First-principles data

Within PET-OMAD-S (machine-learned potential), ordered NaCl0.8I0.2 [P4/mmm] is found to have an elastic stiffness coefficient c11 of 30.38 GPa, an elastic stiffness coefficient c12 of 19.60 GPa, an elastic stiffness coefficient c13 of 3.85 GPa, an elastic stiffness coefficient c33 of 67.90 GPa and an elastic stiffness coefficient c44 of -6.37 GPa. PtSe2 (platinum diselenide) [P-3m1] (using the SnSe2 cell parameters) was studied in rev-vdW-DF2, where its elastic stiffness coefficient c11 equals 104.9 GPa, its elastic stiffness coefficient c12 equals 19.77 GPa, its elastic stiffness coefficient c13 equals -1.34 GPa, its elastic stiffness coefficient c33 equals -4.90 GPa and its elastic stiffness coefficient c44 equals 3.81 GPa.